| Compound | Space group | lab value | Theory | Remark | Result |
|---|---|---|---|---|---|
| rhombohedral FeBi2YO6 | R3 | - | GGA-PBE | - | volumetric mass density 7.494 g cm⁻³; average distance from each atom to its closest neighbor 2.135 angstrom; lattice parameter along the a axis 5.846 angstrom; unit-cell edge length c 14.79 angstrom; ⟨dNN⟩ (Y site, 6-fold coordination) 2.277 angstrom |
| trigonal Mo2HfN3 | P-3m1 | - | GGA-PBEsol | - | volumetric mass density 11.03 g cm⁻³; average distance from each atom to its closest neighbor 2.163 angstrom; lattice parameter along the a axis 3.068 angstrom; unit-cell edge length c 7.620 angstrom; ⟨dNN⟩ (Mo site, 6-fold coordination) 2.179 angstrom |
| hexagonal MoSeTe | P-6m2 | - | PBE+D3(BJ) | - | volumetric mass density 7.668 g cm⁻³; average distance from each atom to its closest neighbor 2.624 angstrom; lattice parameter along the a axis 3.384 angstrom; unit-cell edge length c 13.21 angstrom; ⟨dNN⟩ (Mo site, 6-fold coordination) 2.624 angstrom |
| LiVO2 | R3m | LiVO2 (R-3m): density 4.4 g/cm³ | GGA-PBE | doubtful | volumetric mass density 4.280 g cm⁻³; average distance from each atom to its closest neighbor 2.029 angstrom; lattice parameter along the a axis 2.782 angstrom; unit-cell edge length c 15.61 angstrom; ⟨dNN⟩ (V site, 6-fold coordination) 2.015 angstrom |
| hexagonal CrSe | P6_3/mmc | density 6.1 g/cm³ (hexagonal, 298 K), a = 3.71, c = 6.03 Å (NiAs type) | GGA-PBEsol | - | volumetric mass density 6.709 g cm⁻³; average distance from each atom to its closest neighbor 2.531 angstrom; lattice parameter along the a axis 3.569 angstrom; unit-cell edge length c 5.879 angstrom; ⟨dNN⟩ (Cr site, 6-fold coordination) 2.531 angstrom |
| trigonal SnVSe4 | P3m1 | - | PBE+D3(BJ) | - | volumetric mass density 5.951 g cm⁻³; average distance from each atom to its closest neighbor 2.610 angstrom; lattice parameter along the a axis 3.642 angstrom; unit-cell edge length c 11.79 angstrom; ⟨dNN⟩ (Se site, 3-fold coordination) 2.611 angstrom |
| GeZr2O6 | C222 | - | GGA-PBE | - | volumetric mass density 2.853 g cm⁻³; average distance from each atom to its closest neighbor 1.849 angstrom; lattice parameter along the a axis 6.104 angstrom; length of lattice vector b 10.18 angstrom; unit-cell edge length c 6.578 angstrom; ⟨dNN⟩ (Zr site, 4-fold coordination) 1.963 angstrom |
| trigonal Al2InAs3 | P3m1 | - | GGA-PBE | - | volumetric mass density 4.281 g cm⁻³; average distance from each atom to its closest neighbor 2.507 angstrom; lattice parameter along the a axis 4.157 angstrom; unit-cell edge length c 10.20 angstrom; ⟨dNN⟩ (As site, 4-fold coordination) 2.549 angstrom |
| tetragonal Cu3NiAs2 | P-4m2 | - | DFT-LDA | - | volumetric mass density 8.511 g cm⁻³; average distance from each atom to its closest neighbor 2.406 angstrom; lattice parameter along the a axis 3.696 angstrom; unit-cell edge length c 5.700 angstrom; ⟨dNN⟩ (Ni site, 12-fold coordination) 2.527 angstrom |
| orthorhombic Al3Pb2 | Immm | - | GGA-PBEsol | - | volumetric mass density 7.302 g cm⁻³; average distance from each atom to its closest neighbor 2.891 angstrom; lattice parameter along the a axis 3.301 angstrom; length of lattice vector b 3.775 angstrom; unit-cell edge length c 18.08 angstrom; ⟨dNN⟩ (Pb site, 12-fold coordination) 3.385 angstrom |
| cubic LiMn | Pm-3m | - | GGA-PBE | - | volumetric mass density 3.531 g cm⁻³; average distance from each atom to its closest neighbor 2.664 angstrom; lattice parameter along the a axis 3.076 angstrom; ⟨dNN⟩ (Li site, 8-fold coordination) 2.664 angstrom |
| trigonal BeSiN2 | P3m1 | BeSiN2 (wurtzite, P63mc): density 3.24 g/cm³ (X-ray density) | GGA-PBE | - | volumetric mass density 3.157 g cm⁻³; average distance from each atom to its closest neighbor 1.730 angstrom; lattice parameter along the a axis 2.894 angstrom; unit-cell edge length c 4.722 angstrom; minimum distance from Be to any other atom 1.743 angstrom |
| cubic Ni4MoTi | F-43m | - | GGA-PBEsol | - | volumetric mass density 8.756 g cm⁻³; average distance from each atom to its closest neighbor 2.463 angstrom; lattice parameter along the a axis 6.598 angstrom; ⟨dNN⟩ (Ni site, 6-fold coordination) 2.333 angstrom |
| TaWMo2N4 | Pmm2 | - | r²SCAN | - | volumetric mass density 12.30 g cm⁻³; average distance from each atom to its closest neighbor 2.171 angstrom; lattice parameter along the a axis 2.889 angstrom; length of lattice vector b 5.726 angstrom; unit-cell edge length c 4.998 angstrom; ⟨dNN⟩ (N site, 6-fold coordination) 2.197 angstrom |
| tetragonal SnTiSr2O6 | P4/mmm | - | GGA-PBE | - | volumetric mass density 5.576 g cm⁻³; average distance from each atom to its closest neighbor 2.144 angstrom; lattice parameter along the a axis 4.031 angstrom; unit-cell edge length c 8.024 angstrom; ⟨dNN⟩ (Sr site, 12-fold coordination) 2.846 angstrom |
| Fe2PtNi | P3m1 | - | GGA-PBE | - | volumetric mass density 11.71 g cm⁻³; average distance from each atom to its closest neighbor 2.560 angstrom; lattice parameter along the a axis 2.651 angstrom; unit-cell edge length c 8.514 angstrom; ⟨dNN⟩ (Fe site, 12-fold coordination) 2.626 angstrom |
| tetragonal ZrHfGe2O8 | I-4 | - | GGA-PBE | - | volumetric mass density 7.054 g cm⁻³; average distance from each atom to its closest neighbor 1.853 angstrom; lattice parameter along the a axis 4.901 angstrom; unit-cell edge length c 10.64 angstrom; ⟨dNN⟩ (Ge site, 4-fold coordination) 1.795 angstrom |
| rock-salt PbSe | Fm-3m | density 8.15 g/cm³ (300 K), a = 6.12 Å (rock-salt, 300 K) | GGA-PBEsol | - | volumetric mass density 8.365 g cm⁻³; average distance from each atom to its closest neighbor 3.051 angstrom; lattice parameter along the a axis 6.102 angstrom; ⟨dNN⟩ (Pb site, 6-fold coordination) 3.051 angstrom |
| cubic Co2Ta | Fd-3m | a = 6.765 Å (MgCu2 type); Co2Ta (α, MgZn2 type, P63/mmc): density 12.73 g/cm³ (X-ray density, X-ray diffraction) | DFT-LDA | - | volumetric mass density 13.89 g cm⁻³; average distance from each atom to its closest neighbor 2.463 angstrom; lattice parameter along the a axis 6.588 angstrom; ⟨dNN⟩ (Ta site, 16-fold coordination) 2.761 angstrom |
| NaCrO2 | C2/m | - | GGA-PBE | - | volumetric mass density 4.274 g cm⁻³; average distance from each atom to its closest neighbor 2.110 angstrom; lattice parameter along the a axis 5.130 angstrom; length of lattice vector b 3.016 angstrom; unit-cell edge length c 5.651 angstrom; β angle of the conventional unit cell 108.0 ° |
| trigonal Sr2SbNbTe6 | P-3m1 | - | GGA-PBEsol | - | volumetric mass density 5.652 g cm⁻³; average distance from each atom to its closest neighbor 2.962 angstrom; lattice parameter along the a axis 7.379 angstrom; unit-cell edge length c 7.200 angstrom; ⟨dNN⟩ (Sr site, 12-fold coordination) 3.843 angstrom |
| PdMoS4 | Imma | - | GGA-PBEsol | - | volumetric mass density 4.797 g cm⁻³; average distance from each atom to its closest neighbor 2.386 angstrom; lattice parameter along the a axis 6.451 angstrom; length of lattice vector b 7.212 angstrom; unit-cell edge length c 9.838 angstrom; ⟨dNN⟩ (Pd site, 6-fold coordination) 2.401 angstrom |
| rhombohedral SnHfO4 | R-3m | - | GGA-PBEsol | - | volumetric mass density 9.232 g cm⁻³; average distance from each atom to its closest neighbor 2.175 angstrom; lattice parameter along the a axis 3.523 angstrom; unit-cell edge length c 18.13 angstrom; ⟨dNN⟩ (Sn site, 8-fold coordination) 2.198 angstrom |
| Ga3Ge2 | P4/mbm | - | GGA-PBE | - | volumetric mass density 5.962 g cm⁻³; average distance from each atom to its closest neighbor 2.823 angstrom; lattice parameter along the a axis 7.971 angstrom; unit-cell edge length c 3.108 angstrom; mean distance between the Ga site and its first-shell neighbors 3.147 angstrom |